Simulation summary

| formula | symmetry | theory | formation energy [eV/atom] |
|---|---|---|---|
| Ti4SnC2Se | P-6m2 | r2SCAN | -1.04 |
| K2SrZn2Se3S | Cm, #8 | r2SCAN | -1.39 |